Computed values

| Formula | Space group | Case | Method | Remark | Result |
|---|---|---|---|---|---|
| VTaO4 | Cmmm | (010) surface, 6.7 Å film | DFT-PBEsol | - | vacuum work function 4.49 eV |
| orthorhombic Nb₂CN | Imm2 | (100) facet, 9.0 Å film | PET-OMAD-S (machine-learned potential) | - | surface energy σ 2.82 J/m² |
| tetragonal WSiO₄ | I4₁md | (110) facet, 4.3 Å film | DFT (r2SCAN) | - | ionization potential 5.98 eV |
| monoclinic ordered WGe₀.₅Si₁.₅ | Pm | Si_W⁰ center (next to 2 Ge and 8 Si), 24-atom cell, from the pure elements | r2SCAN+rVV10 | doubtful: it includes the strain energy of another functional's geometry | energy of formation 5.11 eV |